First-principles data

Hg1 S2 Sn1 in P3m1, at p = 2 GPa by LDA => volume 26.8 Å³ per atom
Br8 C10 N2 in P2₁/c by rVV10 => lowest optical phonon at the zone centre (negative if imaginary) 16.57 cm⁻¹
CH₄N₂Se in P4/nmm, at p = 1 GPa by GLLB-SC => theoretical band gap 6.04 eV
MnGeO2 in Cmc21, +2% biaxial strain in the (010) plane by r2SCAN+rVV10 => theoretical smallest direct gap 1.567 eV
Au3 Co1 In2 Sn3 in P3m1, in the In₂AgAu₃Sn₃ lattice by PBEsol => density of states within about 0.2 eV of the Fermi level 0.805 states/eV per atom, largest spin moment on one atom 1.736 μB
As1 La5 Sb4 in Immm by r2SCAN => density 6.108 g/cm³, mean distance to the nearest neighbour 3.214 Å, lattice constant a 4.576 Å, lattice constant b 6.499 Å, lattice constant c 22.97 Å, mean distance from the Sb site to its 6 nearest neighbours 3.263 Å
Ir1 Ti2 in I4/mcm by r2SCAN+rVV10 => density of states within about 0.2 eV of the Fermi level 1.082 states/eV per atom
Nb1 Sn1 Ti2 in P4₂/mmc, in the Ti₂VSn lattice by HSE06 => theoretical band gap 0.00 eV
O3 Pt1 Sr1 in P6₃22 by r2SCAN => theoretical band gap 2.39 eV
Ag3 Ga2 in C2/m by HSE12s => volume 18.5 Å³ per atom
H4 Hf1 in C2/c, at p = 2 GPa by LDA => theoretical band gap 0.00 eV
Ta3Cr2Mo4 in P-3m1, +0.75% uniaxial strain along [1-100] by optB88-vdW => density of states within about 0.2 eV of the Fermi level 0.619 states/eV per atom
Au4 In3 Sn3 in P3m1 by MS2 (remark: doubtful) => density of states within about 0.2 eV of the Fermi level 0.300 states/eV per atom
Ga1 In3 N4 in Pm3̄m by PBEsol => bulk modulus 186 GPa
Ga2AlPAs2 in P3m1 by MACE-MPA-0 (machine-learned potential) => volume 22.6 Å³ per atom
Cu2 W1 Zn1 in P4/mmm by PBEsol (remark: doubtful) => mean Fermi velocity 6.333 10⁵ m/s
Nb1 S2 Se2 Sn1 in P3̄m1 by PBEsol+DMFT => largest lasting moment of a d shell in the paramagnet 0.209 μB, largest instantaneous moment of a d shell 1.716 μB, mass enhancement of the quasiparticles 1.155
Ca1 Co1 Sn2 in P4/nmm, at p = 6 GPa by r2SCAN+rVV10 => volume 20.5 Å³ per atom
Bi1 Ge1 Rb1 in P6₃mc by SevenNet-0 (machine-learned potential) => shear modulus (Hill average) 7.96 GPa, Young's modulus (Hill average) 20.57 GPa, elastic constant C11 28.42 GPa, elastic constant C12 12.58 GPa, elastic constant C13 9.57 GPa, elastic constant C33 28.25 GPa
Ba1 K2 Mn1 O8 V2 in P3̄m1 by EV93 (remark: doubtful) => hole mass (harmonic mean over directions) 8.403 m_e
GeSiO3 in Pm-3m by mBJ => onset of strong absorption (10 per μm) 4.137 eV, reflectance at 589 nm 17.42 %, refractive index at 589 nm 2.433, extinction coefficient at 589 nm 0.000, refractive index at 193 nm 2.378, extinction coefficient at 193 nm 1.593
N2 Si1 in Pa3̄, ε = +2.4% along [001], all other strain components zero by mBEEF (remark: doubtful) => hole mass (harmonic mean over directions) 0.698 m_e
Br3 Cs2 I1 Mg1 in Immm, at p = 1.5 GPa by SCAN0 => theoretical smallest direct gap 5.995 eV, median energy of the optical transitions 10.51 eV
InGeS3 in P-31m by r2SCAN+D3(BJ) => lattice constant a 6.292 Å, lattice constant c 6.534 Å, density 4.205 g/cm³, mean distance to the nearest neighbour 2.311 Å
TaRh4Al5 in P4/mmm by BLYP => density of states within about 0.2 eV of the Fermi level 0.305 states/eV per atom
Al5 Co2 Ir2 Ni1 in P1, P1 ordering by HSE06 => theoretical band gap 0.00 eV
O in P4₁2₁2, at p = 2 GPa by SCAN+rVV10 => magnetic moment 1.00 μB per atom
Pd1 Sn3 in Cmce, under biaxial strain of +0.5% in the (001) plane by r2SCAN => longest distance from Pd to its first shell of neighbours 2.960 Å, strain normal to the (001) plane -0.363 %
Mo2VTe6 in C2/m by r2SCAN+rVV10 => density of states within about 0.2 eV of the Fermi level 0.412 states/eV per atom, spin polarisation near the Fermi level 28.83 %, largest spin moment on one atom 1.937 μB
Cu6 In1 Sn1 in P6̄m2 by PBEsol => density of states within about 0.2 eV of the Fermi level 0.305 states/eV per atom
Gd1 Nd1 O2 in R3̄m by PBEsol => magnetic moment 2.62 μB per atom
Bi1 Pt8 Sc2 in P4/mmm by r2SCAN => volume 17.3 Å³ per atom